Calculated properties

We ran r2SCAN+rVV10 on orthorhombic TlPbI3 in Cmcm, no. 63 and found that its net moment is 0.0 μB/atom.
When NbRuSb half-Heusler is calculated with r2SCAN+rVV10, the net moment is 0.0 μB/atom.
We ran r2SCAN+rVV10 on tetragonal Li4PbS4 in I-42m, no. 121 and found that its net moment is 0.0 μB/atom.
When tetragonal SnO in I4_1/a, no. 88 is calculated with DFT-r2SCAN, the net moment is 0.0 μB/atom.
When HfCd in P4/nmm is calculated with DFT-r2SCAN, the net moment is 0.0 μB/atom.
When orthorhombic Ca3Ni5In in Imma, no. 74 is calculated with DFT-r2SCAN, the net moment is 0.0 μB/atom.
When tetragonal NiRhIr2 in I-4m2, no. 119 is calculated with DFT-r2SCAN (remark: the magnetic order is undecided), the net moment is 0.3 μB/atom.
We ran r2SCAN+rVV10 on trigonal ZnGaAsI in P-3m1, no. 164 and found that its net moment is 0.0 μB/atom.
We ran r2SCAN+rVV10 on monoclinic Li3TcO5 in P2_1/m, no. 11 and found that its net moment is 0.0 μB/atom.
We ran DFT-PBE on hexagonal Th5Sn4 in P6_3/mcm, no. 193 and found that its net moment is 0.0 μB/atom.
We ran r2SCAN+rVV10 on hexagonal AgCl in P6_3/mmc, no. 194 and found that its net moment is 0.0 μB/atom.
We ran DFT-r2SCAN on trigonal Mg2Al2O5 in P-3m1, no. 164 and found that its net moment is 0.0 μB/atom.
When ScBO3 in C2/c is calculated with DFT-r2SCAN, the net moment is 0.0 μB/atom.
We ran DFT-r2SCAN on ReSi2 in P4/mmm and found that its net moment is 0.0 μB/atom.
We ran r2SCAN+rVV10 on AcOBr in P4/nmm and found that its net moment is 0.0 μB/atom.
We ran DFT-r2SCAN on hexagonal LaPdGe in P6_3/mmc, no. 194 and found that its net moment is 0.0 μB/atom.
When laurionite-type Ba(OH)I is calculated with r2SCAN+rVV10, the net moment is 0.0 μB/atom.
When hexagonal Ta5Ga3 in P6_3/mcm, no. 193 is calculated with DFT-r2SCAN (remark: the magnetic order is undecided), the net moment is 0.0 μB/atom.
When orthorhombic LiBO2 in Pna2_1, no. 33 is calculated with DFT-r2SCAN, the net moment is 0.0 μB/atom.
We ran DFT-r2SCAN on niccolite (NiAs) and found that its net moment is 0.0 μB/atom.
When rhombohedral Cs2LiScCl6 in R-3m, no. 166 is calculated with r2SCAN+rVV10, the net moment is 0.0 μB/atom.
When trigonal ZrNiCu2As2 in P-3m1, no. 164 is calculated with DFT-r2SCAN, the net moment is 0.0 μB/atom.
We ran DFT-r2SCAN on VFeAs2 in Pmn21 and found that its net moment is 0.8 μB/atom.
We ran HSE06+D3 on trigonal Cs2BaMg2(CO3)4 in P-3m1, no. 164 and found that its net moment is 0.0 μB/atom.
We ran DFT-r2SCAN on rhombohedral RaThN2 in R-3m, no. 166 and found that its net moment is 0.0 μB/atom.
We ran r2SCAN+rVV10 on monoclinic Cu2ZrTe3 in C2/m, no. 12 and found that its net moment is 0.0 μB/atom.
We ran DFT-r2SCAN on cubic CaCu in Pm-3m, no. 221 and found that its net moment is 0.0 μB/atom.
When CsCl-type LaIn is calculated with DFT-r2SCAN, the net moment is 0.0 μB/atom.
We ran r2SCAN+D4 on tetragonal Cu2ZnHfTe4 in P-42m, no. 111 and found that its net moment is 0.0 μB/atom.
When trigonal CeZrRe3Os in P-3m1, no. 164 is calculated with DFT-PBE, the net moment is 0.0 μB/atom.
When tetragonal LiZnSbS4 in I-4, no. 82 is calculated with r2SCAN+rVV10, the net moment is 0.0 μB/atom.
When D022 VNi3 in I4/mmm, no. 139 is calculated with DFT-PBE, the net moment is 0.0 μB/atom.